Calculated properties

VCr2Fe6 (Immm, #71) by MACE-MPA-0 (machine-learned potential) => formation energy per atom 0.02 eV per atom
silver(I) fluoride (AgF) (P63/mmc, #194) by HSE06 hybrid DFT (remark: doubtful: it includes the strain energy of another functional's geometry) => formation energy per atom -1.05 eV per atom; vs measured: AgF (rock salt (B1), Fm-3m): formation enthalpy = -204.6 kJ/mol, or -1.06 eV/atom (298.15 K)
TaW3S2Se6 (P-6m2) by rVV10 => formation energy per atom -0.61 eV per atom
NiPd3Ge4 (Cc, #9) by r2SCAN+rVV10 (remark: doubtful: it includes the strain energy of another functional's geometry) => formation energy per atom -0.37 eV per atom